Relaxed structures from a DFT study of these cases:
- C on O's site with added H near the interface of amorphous HfO2 on amorphous InGaZnO4
- C on O's site near the interface of amorphous HfO2 on amorphous InGaZnO4

They can include metastable forms and reference structures, such as a clean host or a free molecule. Learned potentials proposed many of the starting structures, and made any amorphous part.

A periodic cell (CGa20Hf40In20O159Zn20, charge +3, net moment 1 μB), relaxed in HSE06:
260
Lattice="11 0 0 0 11 0 0 0 26.3517" pbc="T T T"
O 7.908 1.085 0.089
O 6.098 8.474 0.104
In 1.772 9.365 0.208
O 5.254 0.115 0.478
O 4.473 5.727 0.455
Ga 0.956 4.39 0.717
O 3.467 8.311 0.684
In 9.573 2.206 0.827
Zn 5.277 2.038 0.918
O 10.491 5.687 0.934
O 0.249 8.044 1.147
Zn 7.079 7.593 1.55
O 7.751 9.788 1.545
O 7.297 5.524 1.602
In 4.896 9.585 1.79
In 1.946 1.106 1.858
In 9.777 9.578 1.867
O 0.776 10.341 1.894
Zn 7.317 0.614 2.049
O 0.883 2.93 2.037
O 1.927 5.447 1.974
O 3.716 2.216 2.146
Ga 9.076 5.552 2.224
In 3.693 6.656 2.152
O 6.574 2.446 2.405
O 8.863 7.506 2.382
Zn 6.134 4.292 2.505
Ga 0.71 6.811 2.461
O 9.313 3.719 2.589
O 9.272 0.975 2.7
O 5.43 7.758 2.737
Zn 2.965 3.829 2.84
O 3.288 10.534 2.792
O 2.03 7.873 3.181
O 4.611 4.891 3.435
O 5.952 10.828 3.395
Ga 1.746 9.692 3.478
Zn 4.424 1.054 3.59
Zn 8.143 2.564 3.712
O 10.551 5.983 3.684
In 0.145 3.884 3.821
O 1.263 0.665 4.079
O 10.374 9.319 4.231
O 7.805 5.804 4.47
In 9.136 7.547 4.509
In 10.233 0.571 4.607
O 2.047 4.041 4.563
In 5.929 6.933 4.578
Ga 6.909 10.24 4.822
O 3.841 6.785 4.879
O 7.287 8.483 4.993
O 10.098 2.763 5.226
O 7.018 3.003 5.242
O 8.281 0.4 5.344
O 3.873 1.789 5.322
O 2.217 9.512 5.363
In 3.739 4.759 5.486
In 2.255 0.626 5.95
Ga 7.408 4.646 5.854
Ga 3.173 8.074 5.901
Zn 5.563 2.019 6.093
Zn 0.281 9.187 6.152
O 5.808 5.486 6.268
O 6.008 10.919 6.32
O 0.215 0.132 6.588
C 0.674 7.278 6.715
O 4.722 8.37 6.848
Ga 10.05 3.177 7.011
O 10.969 6.267 6.993
O 1.927 7.081 6.97
Ga 7.729 0.686 7.137
O 8.658 4.588 7.318
O 3.392 4.518 7.482
Ga 4.914 10.04 7.523
Zn 5.56 6.8 7.691
O 3.229 10.792 7.669
Ga 9.036 6.436 7.785
O 6.408 1.941 7.857
O 9.06 1.905 7.904
O 0.596 3.454 7.899
O 8.541 10.252 7.998
Zn 1.6 5.11 8.051
O 7.387 7.087 8.487
In 10.366 0.112 8.616
O 0.602 9.243 8.753
Zn 1.695 2.463 9.135
In 7.623 3.096 9.145
O 5.824 10.263 9.085
Ga 4.177 4.487 9.208
Ga 2.333 10.165 9.23
Zn 5.135 1.271 9.33
O 4.537 6.371 9.257
In 7.588 9.015 9.328
O 10.07 6.508 9.373
O 1.224 0.604 9.536
O 3.695 2.705 9.504
O 6.057 4.387 9.919
O 3.406 8.767 9.85
O 2.28 5.298 10.006
Ga 10.883 8.152 10.042
O 3.819 0.227 10.472
O 9.671 0.842 10.47
Ga 3.018 7.024 10.475
O 6.58 1.792 10.61
O 9.271 8.875 10.639
O 8.808 3.789 10.716
In 6.196 6.426 10.69
Ga 9.475 5.525 10.824
O 6.336 8.544 10.939
Ga 4.752 9.623 10.89
O 1.296 2.642 11.069
O 1.306 7.717 11.111
In 7.996 0.585 11.513
Zn 0.374 0.697 11.465
In 3.266 1.908 11.539
O 8.074 6.346 11.646
Ga 1.61 4.371 11.666
O 4.358 6.705 11.827
Zn 6.607 3.313 11.878
O 10.883 5.087 11.905
O 3.443 3.953 12.087
O 0.335 9.97 12.485
In 9.733 3.171 12.606
In 8.658 8.393 12.613
O 4.496 9.684 12.72
Ga 1.06 8.307 12.943
O 7.849 2.121 12.991
Ga 4.292 5.283 12.96
O 6.06 4.604 13.147
O 7.752 10.362 13.08
O 10.801 1.566 13.228
O 2.763 1.088 13.336
O 10.415 7.486 13.395
O 2.002 6.668 13.464
O 1.198 3.938 13.617
Zn 5.718 8.579 13.582
Zn 7.693 5.781 13.788
O 7.268 7.631 13.863
O 9.36 4.606 14.042
Zn 10.485 10.704 14.007
Zn 3.317 10.339 14.12
Hf 0.223 5.713 14.18
Hf 1.491 2.146 14.488
Hf 7.429 0.914 14.724
O 1.901 8.896 14.655
O 4.205 5.52 14.778
O 5.668 2.251 15.121
Hf 3 7.183 15.271
O 4.736 8.257 15.288
O 9.066 10.882 15.319
O 0.738 0.332 15.509
Hf 5.612 4.225 15.457
O 7.313 5.148 15.688
O 8.472 2.332 15.759
O 1.633 5.712 15.828
O 6.106 10.807 15.783
O 2.92 2.651 15.865
O 0.153 2.794 15.947
O 10.184 6.005 15.94
O 3.359 10.739 16.045
Hf 9.172 4.261 16.242
Hf 10.053 1.167 16.573
Hf 4.53 1.251 16.564
Hf 1.358 9.754 16.738
Hf 5.852 9.007 16.817
O 7.534 8.032 16.964
O 2.428 7.9 17.119
O 10.834 8.269 17.13
O 5.375 4.293 17.379
Hf 1.785 3.359 17.509
Hf 0.603 6.416 17.457
O 10.896 4.342 17.664
O 10.539 10.617 17.808
O 5.096 7.399 17.915
O 8.312 4.63 17.997
O 5.877 1.472 18.054
Hf 6.78 6.116 18.197
Hf 9.076 8.756 18.151
O 9.386 1.991 18.298
O 3.495 2.268 18.27
O 2.294 10.281 18.364
O 2.123 5.159 18.549
O 5.133 9.922 18.537
O 8.011 10.413 18.554
O 1.063 1.999 18.699
Hf 3.573 8.51 19.035
Hf 5.239 3.207 19.171
O 8.162 7.196 19.225
Hf 9.868 3.782 19.331
O 10.624 6.136 19.341
Hf 9.719 0.425 19.638
Hf 6.354 0.262 19.75
Hf 2.594 0.852 19.702
O 5.881 5.294 19.738
O 1.706 7.778 19.69
O 10.031 8.971 19.975
O 6.873 2.508 20.169
O 4.595 1.288 20.382
Hf 1.42 5.775 20.379
O 0.561 0.185 20.631
O 8.694 4.79 20.581
O 3.028 9.929 20.623
O 0.465 4.04 20.738
O 4.306 7.611 20.674
O 9.742 2.2 20.758
O 4.201 3.842 20.805
O 8.153 0.181 20.914
Hf 9.308 6.71 20.927
Hf 0.844 9.133 21.043
O 2.316 2.007 21.399
O 6.03 9.946 21.451
Hf 4.719 5.73 21.597
Hf 7.538 3.568 21.725
O 0.219 7.047 21.756
Hf 0.425 2.235 21.861
O 7.952 7.864 21.861
O 2.595 5.937 21.99
Hf 4.229 9.239 22.247
Hf 4.162 2.348 22.322
O 6.563 5.245 22.3
Hf 7.942 9.81 22.389
O 2.128 8.698 22.611
O 10.111 9.582 22.59
O 4.076 0.239 22.847
O 6.196 2.437 22.886
O 9.02 5.714 22.894
O 5.135 7.429 23.103
O 8.728 2.953 23.243
O 4.203 4.304 23.219
Hf 1.6 6.97 23.44
O 0.654 0.844 23.473
O 0.442 3.407 23.521
Hf 7.306 6.772 23.544
O 8.558 0.157 24.035
O 7.317 8.798 24.123
O 3.304 2.128 24.31
Hf 9.771 4.436 24.31
Hf 10.445 10.452 24.366
O 3.991 9.289 24.522
O 6.168 0.332 24.575
Hf 7.343 2.025 24.563
O 0.161 6.047 24.608
O 3.02 6.364 24.723
Hf 4.174 0.257 24.854
O 5.944 5.887 24.87
O 0.666 8.666 24.899
Hf 1.258 2.112 24.994
Hf 4.077 4.387 25.176
O 8.545 6.391 25.297
Hf 4.636 7.459 25.294
O 8.347 3.597 25.62
O 5.652 3.103 25.704
Hf 7.342 10.06 25.773
O 10.849 0.866 25.948
O 10.825 3.41 25.944
Hf 10.227 7.311 25.855
O 9.368 9.284 25.907
O 2.339 3.717 26.023
O 2.427 0.396 26.139
Zn 7.047 4.944 26.124

A periodic cell (CGa20Hf40In20O159Zn20, charge +2), relaxed in HSE06:
260
Lattice="11 0 0 0 11 0 0 0 26.3517" pbc="T T T"
O 7.928 1.058 0.091
O 6.079 8.425 0.105
In 1.725 9.342 0.252
O 4.405 5.721 0.418
O 5.236 0.133 0.49
Ga 0.879 4.345 0.704
O 3.451 8.315 0.652
O 10.378 5.589 0.82
In 9.616 2.106 0.911
Zn 5.285 2.068 1.019
O 0.172 7.974 1.166
O 7.683 9.741 1.528
O 7.25 5.464 1.605
Zn 7.034 7.519 1.595
In 4.926 9.594 1.8
In 1.941 1.077 1.901
O 1.868 5.411 1.935
O 0.8 10.274 1.92
O 0.763 2.845 1.969
In 9.722 9.499 1.971
Zn 7.318 0.596 2.081
In 3.641 6.655 2.106
O 3.685 2.22 2.191
Ga 9.043 5.464 2.183
O 6.595 2.449 2.458
Ga 0.684 6.782 2.496
O 8.803 7.437 2.452
O 9.344 0.717 2.569
O 9.219 3.595 2.632
O 5.353 7.761 2.728
O 3.32 10.528 2.784
Zn 3.012 3.856 2.865
Zn 6.272 4.339 2.918
O 2.021 7.854 3.141
O 5.928 10.837 3.421
O 4.54 5.019 3.486
Ga 1.825 9.687 3.502
O 10.506 5.836 3.568
Zn 4.383 1.041 3.683
In 0.124 3.803 3.784
Zn 8.053 2.495 3.912
O 1.276 0.669 4.059
O 10.264 9.242 4.173
O 7.452 5.745 4.361
In 10.214 0.499 4.5
O 2.022 4.043 4.528
In 5.748 7.07 4.634
In 9.006 7.392 4.615
Ga 6.867 10.323 4.899
O 7.207 8.548 5.009
O 3.67 6.939 5.064
O 8.17 0.694 5.166
O 10.155 2.624 5.168
O 6.698 3.168 5.171
O 3.794 1.784 5.37
O 2.182 9.57 5.385
In 3.611 4.898 5.519
Ga 7.148 4.747 5.916
Zn 0.198 9.066 5.923
In 2.091 0.769 6.061
Zn 5.418 2.127 6.225
Ga 3.149 8.249 6.151
O 6.007 0.115 6.368
O 5.62 5.681 6.357
O 0.026 10.923 6.395
Ga 9.701 5.996 6.809
Ga 10.6 2.945 6.937
O 4.762 8.623 6.922
Ga 7.765 0.968 7.056
O 0.06 4.71 7.122
O 8.353 4.768 7.292
C 0.683 7.74 7.311
O 3.268 4.563 7.509
O 1.946 7.466 7.452
O 1.078 1.997 7.552
Zn 5.72 7.098 7.705
Ga 4.978 10.281 7.652
O 8.435 10.358 7.657
O 3.237 10.906 7.738
O 9.27 2.011 7.883
O 6.565 2.221 7.85
Zn 1.592 5.352 8.133
O 10.915 7.064 8.055
In 10.301 0.14 8.329
O 7.301 7.403 8.73
O 0.748 9.713 9.034
Zn 2.03 2.419 9.113
In 7.884 3.567 9.056
Ga 4.292 4.683 9.095
O 4.549 6.629 9.225
O 5.884 10.611 9.213
In 7.766 9.304 9.328
Ga 2.487 10.259 9.301
Zn 5.631 1.659 9.544
O 3.9 2.877 9.586
O 6.114 4.609 9.666
O 2.44 5.552 9.918
O 3.736 9.158 10.059
O 9.521 4.243 10.177
O 9.431 10.462 10.167
O 2.106 0.719 10.309
In 6.355 6.621 10.492
Ga 3.275 7.321 10.483
O 7.448 2.123 10.593
O 9.662 7.773 10.582
Ga 0.042 8.966 10.581
O 1.175 3.046 10.841
Ga 9.676 5.949 10.804
O 1.595 7.888 11.124
O 6.623 8.846 11.09
Ga 5.119 10.063 11.072
O 5.01 1.016 11.343
Ga 1.753 4.711 11.389
In 3.254 2.087 11.579
In 8.405 0.577 11.684
O 8.024 6.071 11.661
Zn 0.815 0.606 11.756
O 0.123 5.419 11.923
O 4.586 6.766 11.883
Zn 6.321 2.646 12.139
In 10.287 3.395 12.129
O 3.283 4.087 12.212
O 0.364 9.768 12.276
O 10.184 1.396 12.44
In 8.563 7.99 12.629
O 4.495 9.694 12.789
O 8.558 9.96 12.934
Ga 4.4 5.281 12.96
Ga 1.159 8.129 12.971
O 2.214 1.096 13.12
O 7.126 1.295 13.228
O 5.933 4.201 13.199
Zn 5.5 8.235 13.44
O 2.079 6.529 13.506
O 10.477 7.436 13.514
Zn 7.601 5.425 13.593
O 0.907 3.626 13.727
O 9.369 4.452 13.818
O 7.057 7.3 13.804
Zn 10.12 10.322 13.845
Zn 3.174 10.398 13.916
Hf 0.237 5.578 14.183
O 1.905 8.845 14.608
Hf 1.241 1.917 14.771
O 4.236 5.506 14.805
Hf 6.812 0.902 15.102
O 0.111 0.053 15.249
Hf 2.98 7.16 15.321
O 4.706 8.178 15.289
O 5.107 2.192 15.391
Hf 5.532 4.145 15.514
O 7.288 4.978 15.549
O 2.619 0.205 15.585
O 8.285 10.677 15.622
O 10.508 2.474 15.724
O 7.942 2.292 15.94
O 1.605 5.729 15.872
O 10.113 5.85 15.88
O 5.383 10.696 15.982
O 2.464 2.683 16.133
Hf 9.073 4.075 16.087
Hf 9.542 0.89 16.56
Hf 1.297 9.857 16.662
Hf 4.053 1.097 16.827
Hf 5.823 8.85 16.836
O 7.501 7.857 17.009
O 2.391 8.09 17.119
O 10.722 8.256 17.079
Hf 0.433 6.381 17.393
O 5.434 4.335 17.455
O 10.924 4.208 17.578
O 10.736 10.723 17.785
Hf 1.816 3.479 17.861
O 8.338 4.59 17.907
O 5.018 7.302 17.881
O 2.639 10.719 18.027
O 5.724 1.377 18.094
Hf 6.786 6.026 18.206
Hf 9.027 8.663 18.191
O 9.309 1.905 18.313
O 8.113 10.427 18.434
O 3.466 2.372 18.464
O 2.1 5.351 18.59
O 5.233 9.747 18.639
O 1.006 2.147 19.027
Hf 3.582 8.46 19.065
Hf 5.3 3.188 19.224
Hf 9.841 3.671 19.254
O 10.548 6.18 19.269
O 8.108 7.176 19.301
Hf 9.758 0.376 19.66
O 1.649 7.881 19.706
Hf 6.317 0.211 19.765
Hf 2.575 0.864 19.839
O 5.878 5.288 19.778
O 10.028 9.108 19.92
O 6.898 2.47 20.209
Hf 1.341 5.897 20.403
O 4.605 1.237 20.461
O 8.63 4.697 20.464
O 3.019 9.928 20.542
O 0.621 0.165 20.643
O 0.38 4.146 20.73
O 4.264 7.554 20.665
O 9.729 2.166 20.776
O 4.233 3.798 20.833
O 8.136 0.091 20.865
Hf 9.246 6.56 20.944
Hf 0.768 9.15 21.107
O 2.326 2.055 21.5
O 6.017 9.898 21.484
Hf 4.694 5.685 21.622
O 0.136 7.06 21.747
Hf 7.599 3.541 21.785
Hf 0.415 2.327 21.873
O 8.009 7.806 21.902
O 2.542 5.928 21.989
O 6.54 5.2 22.306
Hf 4.21 9.222 22.281
Hf 4.19 2.329 22.378
Hf 7.931 9.761 22.4
O 2.12 8.686 22.6
O 10.123 9.571 22.571
O 8.951 5.523 22.818
O 4.045 0.213 22.87
O 6.224 2.435 22.92
O 5.11 7.393 23.087
O 4.174 4.293 23.233
O 8.788 2.852 23.274
O 0.603 0.86 23.445
O 0.459 3.437 23.536
Hf 1.577 6.961 23.47
Hf 7.274 6.717 23.563
O 8.542 0.104 24.022
O 7.263 8.761 24.112
O 3.321 2.115 24.349
Hf 9.726 4.411 24.367
Hf 10.43 10.434 24.383
O 4.008 9.267 24.498
O 6.16 0.311 24.592
Hf 7.373 1.98 24.593
O 0.122 6.034 24.57
O 2.985 6.353 24.71
Hf 4.169 0.234 24.901
O 5.923 5.867 24.885
O 0.658 8.638 24.904
Hf 1.24 2.062 24.993
Hf 4.014 4.354 25.194
O 8.55 6.37 25.195
Hf 4.622 7.435 25.304
O 8.256 3.614 25.584
O 5.593 3.105 25.761
Hf 10.191 7.29 25.841
Hf 7.328 10.014 25.787
O 10.864 0.776 25.932
O 10.76 3.302 25.924
O 9.334 9.24 25.877
O 2.265 3.704 26.004
O 2.418 0.376 26.143
Zn 6.849 4.794 26.212

A periodic cell (Ga20Hf40In20O160Zn20), relaxed in r2SCAN:
260
Lattice="11 0 0 0 11 0 0 0 26.3517" pbc="T T T"
O 8.047 1.131 0.035
O 6.164 8.451 0.109
In 1.92 9.513 0.198
O 5.404 0.073 0.451
O 3.518 8.147 0.606
O 10.463 5.634 0.738
Ga 0.894 4.385 0.752
In 9.787 2.059 0.937
O 0.694 7.928 0.954
Zn 5.233 1.984 1.139
O 9.187 7.637 1.578
O 7.742 9.852 1.611
O 4.402 4.707 1.65
In 4.935 9.49 1.731
O 0.721 10.405 1.747
O 7.403 5.777 1.815
In 2.048 1.194 1.894
O 0.746 2.83 1.904
Zn 7.234 7.86 2.034
In 9.796 9.664 1.968
Zn 7.271 0.643 2.129
In 3.548 6.542 2.085
O 1.693 5.372 2.21
Ga 9.227 5.712 2.155
O 6.803 2.52 2.312
Zn 6.218 4.363 2.332
O 3.157 10.361 2.386
O 3.893 1.973 2.533
Ga 0.712 6.953 2.459
O 9.301 0.959 2.718
O 9.488 3.918 2.687
O 5.195 7.621 2.784
Zn 3.83 3.732 3.335
O 2.112 7.825 3.311
O 5.855 10.694 3.343
Ga 1.674 9.785 3.485
Zn 8.303 2.676 3.59
O 10.437 6.256 3.609
In 0.397 4.052 3.793
O 1.335 0.707 3.948
Zn 4.123 0.393 3.983
O 10.761 9.281 4.035
O 5.651 4.603 4.195
O 7.375 8.201 4.184
In 10.331 0.407 4.645
O 2.361 3.617 4.597
Ga 6.965 9.922 4.612
In 5.807 6.846 4.668
O 3.673 6.171 4.875
O 2.913 9.664 4.964
O 8.346 0.094 5.166
O 10.634 2.569 5.159
Ga 2.941 7.823 5.17
O 7.928 3.165 5.4
In 10.59 7.42 5.426
O 3.744 1.357 5.578
In 1.744 1.847 5.781
Ga 6.425 4.114 5.802
O 0.621 5.222 5.804
O 6.092 10.565 6.14
In 2.993 4.752 6.312
O 6.748 5.862 6.341
O 1.451 7.791 6.254
O 4.753 8.015 6.364
Ga 9.468 3.261 6.523
O 0.48 0.236 6.551
Zn 1.671 9.706 6.65
Zn 5.081 1.635 6.769
Ga 7.778 0.412 6.936
O 5.003 3.633 6.909
O 10.66 4.805 6.851
O 9.202 7.399 6.861
Ga 4.859 9.662 7.196
O 9.294 1.697 7.542
O 1.851 3.311 7.533
Ga 8.291 6.035 7.559
Zn 5.356 6.686 7.666
O 3.235 10.333 7.707
O 6.63 1.57 7.867
O 8.46 4.228 7.903
O 8.644 10.154 7.949
O 3.877 5.566 8.168
In 10.482 0.012 8.501
Zn 0.796 4.895 8.563
O 0.758 9.144 8.632
O 7.027 6.915 8.746
Ga 4.721 4.017 8.847
O 5.791 9.895 8.764
Zn 2.095 2.179 9.057
In 7.585 8.928 9.218
In 8.223 2.472 9.252
O 10.37 6.124 9.299
Ga 2.471 9.925 9.35
Zn 5.454 0.737 9.415
O 4.068 2.36 9.398
O 1.364 0.434 9.533
Ga 10.913 7.909 9.693
O 3.485 8.403 9.879
O 6.044 4.413 10.05
O 2.021 5.178 10.117
O 9.613 0.984 10.266
O 9.35 8.611 10.312
O 6.754 1.581 10.611
Ga 2.756 6.822 10.594
O 3.958 10.902 10.615
Ga 9.584 5.437 10.819
In 6.381 6.381 10.768
O 8.741 3.76 10.865
O 1.518 2.48 10.963
O 1.195 7.75 11.041
O 6.359 8.521 11.009
Ga 4.642 9.213 11.172
Zn 0.345 0.772 11.325
In 3.497 1.746 11.538
O 4.363 6.444 11.505
Zn 6.742 3.304 11.699
Ga 1.663 4.163 11.728
O 8.266 6.366 11.68
In 7.962 0.232 11.785
O 10.924 4.93 11.987
O 3.533 3.778 12.134
In 8.808 8.5 12.408
O 0.453 10.074 12.451
In 9.622 3.174 12.737
Ga 4.425 5.183 12.838
Ga 1.086 8.378 12.87
O 4.083 9.054 12.915
O 7.842 2.088 13.003
O 6.21 4.627 13.092
O 10.86 1.619 13.155
O 6.368 10.872 13.296
O 2.844 1.091 13.383
O 2.084 6.765 13.363
O 10.486 7.497 13.353
O 1.333 3.934 13.684
Zn 7.783 5.988 13.785
O 7.382 7.847 13.754
Zn 5.879 8.996 13.831
Zn 10.339 10.758 13.843
O 9.396 4.714 14.091
Hf 0.332 5.768 14.128
Zn 3.288 10.342 14.129
Hf 1.486 2.097 14.491
O 4.316 5.66 14.64
Hf 7.101 1.076 14.721
O 1.842 8.932 14.72
O 8.848 0.036 15.09
O 5.503 2.416 15.22
Hf 3.128 7.354 15.183
Hf 5.672 4.4 15.449
O 0.566 0.342 15.459
O 4.872 8.421 15.499
O 7.367 5.324 15.684
O 8.363 2.522 15.757
O 1.772 5.867 15.772
O 2.818 2.67 15.946
O 0.066 2.83 15.925
O 10.316 6.08 15.919
O 3.192 10.876 16.047
O 5.962 10.985 16.024
Hf 9.22 4.362 16.208
Hf 9.864 1.235 16.434
Hf 4.44 1.321 16.658
Hf 1.346 9.829 16.69
O 7.592 7.913 16.952
O 2.504 7.992 17.129
O 10.867 8.341 17.134
Hf 6.028 9.189 17.057
O 5.413 4.528 17.394
Hf 0.709 6.515 17.403
Hf 1.741 3.388 17.548
O 10.923 4.421 17.677
O 10.299 10.682 17.712
O 8.339 4.723 17.991
O 5.901 1.69 18.094
O 5.203 7.623 18.127
Hf 9.078 8.792 18.129
Hf 6.84 6.222 18.171
O 9.343 2.039 18.264
O 3.476 2.386 18.349
O 7.581 10.184 18.323
O 2.153 10.365 18.415
O 2.161 5.22 18.555
O 4.92 10.21 18.57
O 0.995 2.017 18.741
Hf 3.573 8.643 19.058
Hf 5.278 3.391 19.188
Hf 9.836 3.815 19.29
O 10.682 6.297 19.316
O 8.207 7.283 19.282
Hf 9.936 0.517 19.604
Hf 6.356 0.41 19.696
Hf 2.609 0.93 19.741
O 1.761 7.875 19.74
O 5.926 5.436 19.796
O 10.095 9.204 19.893
O 6.888 2.678 20.237
O 4.622 1.423 20.421
Hf 1.461 5.872 20.376
O 8.694 4.856 20.54
O 8.232 0.191 20.67
O 0.655 0.29 20.684
O 9.79 2.268 20.746
O 0.437 4.177 20.715
O 3.054 10.064 20.682
O 4.175 4.009 20.791
O 4.346 7.775 20.762
Hf 9.377 6.731 20.906
Hf 0.87 9.224 21.089
O 2.325 2.166 21.38
O 6.079 10.105 21.476
Hf 4.731 5.872 21.595
Hf 7.576 3.724 21.812
O 0.241 7.158 21.764
Hf 0.434 2.41 21.891
O 8.075 7.985 21.861
O 2.614 6.047 22.021
Hf 4.181 2.484 22.277
Hf 4.255 9.429 22.295
Hf 8.013 9.991 22.337
O 6.542 5.371 22.419
O 10.195 9.677 22.518
O 2.189 8.782 22.652
O 9.018 5.747 22.822
O 4.12 0.419 22.871
O 6.223 2.563 22.919
O 8.816 3.027 23.25
O 4.239 4.42 23.232
O 5.239 7.499 23.19
O 0.688 0.974 23.429
O 0.474 3.582 23.525
Hf 7.401 6.961 23.457
Hf 1.592 7.064 23.517
O 8.665 0.319 23.867
O 7.368 8.942 24.069
O 3.25 2.32 24.217
Hf 10.498 10.537 24.34
Hf 9.739 4.572 24.384
O 6.295 0.348 24.503
O 4.07 9.518 24.548
Hf 7.417 2.086 24.586
O 0.073 6.21 24.583
O 3.02 6.479 24.819
Hf 4.324 0.574 24.895
O 0.699 8.798 24.886
Hf 1.25 2.203 24.974
Hf 4.093 4.27 25.153
O 8.476 6.54 25.196
Hf 4.643 7.656 25.213
O 8.098 3.852 25.5
O 5.523 5.781 25.46
O 5.385 2.689 25.662
Hf 7.337 10.107 25.806
O 10.961 0.854 25.889
O 10.706 3.378 25.89
O 9.379 9.442 25.856
O 2.269 3.857 25.995
Hf 10.209 7.495 25.966
O 2.559 0.592 26.119
Zn 7.215 5.384 26.251
